Simulation summary

| crystal | functional | valence offset (film less substrate) [eV] | conduction offset (film less substrate) [eV] |
|---|---|---|---|
| rhombohedral Bi2Te3(0001) on a β-KBiS2(10-11) substrate | r²SCAN+rVV10 with HSE06 band edges | -0.14 | -1.60 |